Calculated properties

Within PBEsol, the (10-11) surface of GeSb2Se2Te2 (R-3m) (7.1 Å film) is found to have a N(E) within ~0.2 eV of E<sub>F</sub> of 0.364 states/eV per atom. Within LDA (VWN), a film, in (100) orientation, of Pd-Ni compound PdNi (roughly 13 Å in thickness, a {111} face of the cubic parent, outermost palladium substituted with gold) is found to have a calculated band gap of 0.0 eV. Within LDA, MnFePt6 (Fm-3m) (remark: not the ground state) is found to have a magnetization M of 1.0 μ_B/atom. ordered Ga<sub>0.5</sub>Al<sub>0.5</sub>N (R3m) was studied in PBEsol, where its a-axis length equals 3.139 Å, its unit cell dimension c equals 15.37 Å, its ρ equals 4.738 g/cm3, its average nearest-neighbor distance ⟨d<sub>NN</sub>⟩ equals 1.905 Å and its closest atom–atom distance equals 1.888 Å. ScTaRu2Si2 (Pmn21) was studied in PBE, where its formation energy from the elements equals -0.8 eV atom⁻¹. Within PBE, the (11-20) surface of InGa3P4 (P3m1) (5.9 Å film) is found to have an average nearest-neighbor distance ⟨d<sub>NN</sub>⟩ of 2.378 Å, a slab thickness between the outermost nuclei of 4.642 Å and a closest atom–atom distance of 2.323 Å. Within WC, the (001) surface of MnAl12 (Im-3) (3.7 Å film) is found to have a work function φ of 4.1 eV. the (100) ordered Sn<sub>0.5</sub>Si<sub>0.5</sub>O<sub>2</sub> surface (P-42<sub>1</sub>m) (6.8 Å thick film) was studied in MACE-MPA-0 (machine-learned potential), where its E<sub>surf</sub> equals 0.8 J/m2. A neutral Ta antisite on the Zr site (Ta<sub>Zr</sub>) in Ta-Zr-Cu compound TaZrCu (I4mm) (27-atom cell, μ<sub>i</sub> = μ<sub>i</sub>(pure element)) was studied in PET-OMat-S (machine-learned potential), where its defect formation enthalpy ΔH<sub>f</sub> equals 0.3 eV. In<sub>8</sub>P<sub>6</sub>AsSb (Cm) was studied in MS2, where its calculated band gap equals 0.0 eV. Within RPBE, the (110) ordered Hf<sub>0.5</sub>Zr<sub>0.5</sub>O<sub>2</sub> surface (I4<sub>1</sub>/a) (5.4 Å thick film) is found to have a valence band maximum below the vacuum level of 5.1 eV. rutile SnO2 (P42/mnm) was studied in RPBE, where its calculated band gap equals 1.1 eV. Measurements on SnO2 (P42/mnm) find a band gap of 3.62 eV (rutile, 298 K). The (010) surface of PdAuSn8 (C222) (5.8 Å film) was studied in PBEsol, where its work function φ equals 4.2 eV. Within PBEsol, the (001) C49 TiSi<sub>2</sub> surface (Cmcm) (8.9 Å thick film) is found to have a N(E) within ~0.2 eV of E<sub>F</sub> of 0.363 states/eV per atom. Within PET-OMAD-S (machine-learned potential), Pb<sub>4</sub>Sn<sub>4</sub>S<sub>4</sub>Te<sub>3</sub>Se (I4/mmm) is found to have a maximum zone-centre phonon frequency ω<sub>max</sub> of the modelled cell of 197.0 cm-1. Ag2Cd (P63/mmc) was studied in PBE+D4 (remark: doubtful: it includes the strain energy of another functional's geometry), where its formation energy from the elements equals 0.1 eV atom⁻¹.